First-principles data

With PBEsol, we obtain for the neutral titanium self-interstitial in WTiC2 (P-6m2) (32-atom cell) an electronic DOS in a window of about ±0.4 eV centered on the Fermi energy of 0.369 states/eV per atom.
With PBEsol, we obtain for CsCl-type ScCu an electronic DOS in a window of about ±0.4 eV centered on the Fermi energy of 0.799 states/eV per atom, a G_Hill of 42.96 GPa, a VRH Young's modulus of 112.5 GPa, an elastic modulus C11 of 141.0 GPa, an elastic modulus C12 of 77.27 GPa and an elastic modulus C44 of 52.46 GPa.
With r2SCAN, we obtain for the neutral niobium vacancy (6-fold site) in Ta2NbN3 (P3) (36-atom cell) an electronic DOS in a window of about ±0.4 eV centered on the Fermi energy of 0.191 states/eV per atom.
With r2SCAN, we obtain for the neutral lanthanum vacancy in LaIrIn5 (P4/mmm) (28-atom cell) an electronic DOS in a window of about ±0.4 eV centered on the Fermi energy of 0.386 states/eV per atom.
With optB88-vdW, we obtain for Ti4CN3 (R-3m) an electronic DOS in a window of about ±0.4 eV centered on the Fermi energy of 0.366 states/eV per atom.
Calculations on an arsenic dopant on a germanium site in PbSiGe2 (P-4m2) (1 in 16) with PBEsol yield an electronic DOS in a window of about ±0.4 eV centered on the Fermi energy of 0.172 states/eV per atom.
With LDA, we obtain for As substituting for Si (next to 1 Co, 3 Si and 3 V) in VCo2Si6 (P-3m1) (1 in 24) an electronic DOS in a window of about ±0.4 eV centered on the Fermi energy of 0.452 states/eV per atom.
With rev-vdW-DF2, we obtain for MoSTe (P3m1) an electronic DOS in a window of about ±0.4 eV centered on the Fermi energy of 0.117 states/eV per atom.
With PBEsol, we obtain for Ag substituting for Cu in Cu2TlTe2 (I4/mmm) (1 in 10) an electronic DOS in a window of about ±0.4 eV centered on the Fermi energy of 0.351 states/eV per atom.
With PBE, we obtain for TiSi (titanium monosilicide) (Cmmm) (under +0.8% of biaxial strain in the (010) plane) an electronic DOS in a window of about ±0.4 eV centered on the Fermi energy of 0.589 states/eV per atom.
Calculations on an antimony dopant on a bismuth site in Bi2Pd (I4/mmm) (under -1.2% of biaxial strain in the (001) plane, 1 in 18) with r²SCAN+D3(BJ)-ATM yield an electronic DOS in a window of about ±0.4 eV centered on the Fermi energy of 0.396 states/eV per atom.
With PBE+D3(BJ), we obtain for HfMoS4 (Cm) (remark: doubtful) an electronic DOS in a window of about ±0.4 eV centered on the Fermi energy of 0.169 states/eV per atom.
Calculations on TaWS4 (P-3m1) with rev-vdW-DF2 yield an electronic DOS in a window of about ±0.4 eV centered on the Fermi energy of 0.331 states/eV per atom.
With PBEsol, we obtain for ordered Ta0.6Nb0.4C (C2/m) an electronic DOS in a window of about ±0.4 eV centered on the Fermi energy of 0.331 states/eV per atom.
With PBEsol, we obtain for a sheet of SnGe2Bi3Sb3Se12 an electronic DOS in a window of about ±0.4 eV centered on the Fermi energy of 0.157 states/eV per atom.
With LDA, we obtain for a germanium dopant on a gallium site in ordered In0.5Ga0.5As0.5Sb0.5 (R3m) (1 in 7) an electronic DOS in a window of about ±0.4 eV centered on the Fermi energy of 0.167 states/eV per atom.
Calculations on a two-dimensional (2D) nanosheet of CoCrS2Br2 with PBEsol yield an electronic DOS in a window of about ±0.4 eV centered on the Fermi energy of 0.301 states/eV per atom, a near-EF spin polarization of 12.89 % and a largest local spin magnetic moment μ_spin of 2.508 μB.
Calculations on a tellurium dopant on a phosphorus site in Pd8PI (P-4) (1 in 4) with PBE yield an electronic DOS in a window of about ±0.4 eV centered on the Fermi energy of 0.533 states/eV per atom.
Calculations on neutral antisite selenium on the tin sublattice in SnPt2Se6 (P-3m1) (36-atom cell) with PBE+D3(BJ) yield an electronic DOS in a window of about ±0.4 eV centered on the Fermi energy of 0.201 states/eV per atom.
With PBEsol, we obtain for an indium dopant on a magnesium site (next to 10 Mg and 2 Pb) in Mg5Pb (P-62m) (1 in 30) an electronic DOS in a window of about ±0.4 eV centered on the Fermi energy of 0.419 states/eV per atom.
With r2SCAN, we obtain for a nickel dopant on a zinc site (14-fold site) in Y2Zn17 (R-3m) (2.94% Ni) an electronic DOS in a window of about ±0.4 eV centered on the Fermi energy of 0.284 states/eV per atom.
With PBEsol, we obtain for the neutral molybdenum vacancy (site 2 of 2) in MoN (molybdenum mononitride) (P63/mmc) (32-atom cell) an electronic DOS in a window of about ±0.4 eV centered on the Fermi energy of 0.393 states/eV per atom.
Calculations on a germanium dopant on an aluminum site (site 3 of 3) in CoAg2Al3 (P3m1) (1 in 12) with SCAN yield an electronic DOS in a window of about ±0.4 eV centered on the Fermi energy of 0.391 states/eV per atom, a near-EF spin polarization of -21.56 %, a net spin magnetization integrated over the cell of 3.933 μB and a largest local spin magnetic moment μ_spin of 1.202 μB.
Calculations on a germanium dopant on an arsenic site in Nb3As (Pm-3n) (12.5% Ge) with PBEsol yield an electronic DOS in a window of about ±0.4 eV centered on the Fermi energy of 0.768 states/eV per atom.
Calculations on Ta2VMn3Sn2 (Amm2) with PBEsol yield an electronic DOS in a window of about ±0.4 eV centered on the Fermi energy of 0.940 states/eV per atom, a near-EF spin polarization of -1.80 %, a largest local spin magnetic moment μ_spin of 1.882 μB and a ΔE_mix vs. P-6m2 V3Mn3Sn2 and P-6m2 Ta3Mn3Sn2 of 11.56 meV/atom.
Calculations on a zinc dopant on a platinum site in L11 PtCu (1 in 16) with PBEsol yield an electronic DOS in a window of about ±0.4 eV centered on the Fermi energy of 0.477 states/eV per atom.
With PBE, we obtain for a platinum dopant on a ruthenium site in 6H-perovskite LiBa3Ru2O9 (1 in 4) (remark: not the ground state; doubtful) an electronic DOS in a window of about ±0.4 eV centered on the Fermi energy of 0.422 states/eV per atom, a near-EF spin polarization of 49.60 %, a net spin magnetization integrated over the cell of 6 μB and a largest local spin magnetic moment μ_spin of 1.042 μB.
With PBEsol, we obtain for a titanium dopant on a hafnium site in C15 HfZn2 (Fd-3m) (1 in 8) (remark: doubtful) an electronic DOS in a window of about ±0.4 eV centered on the Fermi energy of 0.770 states/eV per atom, a net spin magnetization integrated over the cell of 4.685 μB and a largest local spin magnetic moment μ_spin of 1.291 μB.
With r2SCAN, we obtain for a neutral Si-on-C antisite in Si4GeC3 (P-43m) (64-atom cell) an electronic DOS in a window of about ±0.4 eV centered on the Fermi energy of 0.087 states/eV per atom.
With PBEsol, we obtain for an aluminum dopant on a silicon site (8-fold site) in Ca5Si3 (Fmmm) (1 in 12) (remark: doubtful) an electronic DOS in a window of about ±0.4 eV centered on the Fermi energy of 0.464 states/eV per atom.
Calculations on a bismuth dopant on a germanium site in PtPdGeSi (P21/m) (1 in 8) with PBEsol yield an electronic DOS in a window of about ±0.4 eV centered on the Fermi energy of 0.293 states/eV per atom.
With PBE, we obtain for the neutral lanthanum self-interstitial in LaNiSi (I41md) (30-atom cell) an electronic DOS in a window of about ±0.4 eV centered on the Fermi energy of 0.748 states/eV per atom.